Simulation summary

## Tl$_2$BiAsTe$_4$ in #10, neutral $\mathrm{V_{Tl}}$ (site 1 of 2), 32-atom cell
r2SCAN results
mean outward relaxation of the nearest neighbours around the defect: -0.019 angstrom
largest atomic shift in the host crystal: 0.415 angstrom

## CaRuGa2 in Pnma
HSE06 results
density of states N(E) averaged over approximately E$_F$ ± 0.4 eV: 0.387 states/eV per atom